{"formula": "Ni₂ZrMg", "sg": "Amm2, #38", "case": "(010)-oriented surface, 10.1 Å thick film", "xc": "HSE", "work function Φ [eV]": 3.7}
{"formula": "FeUAs₂", "sg": "P4/nmm, #129", "case": "(100)-oriented surface, 5.9 Å thick film", "xc": "GGA-PBEsol", "work function Φ [eV]": 3.8}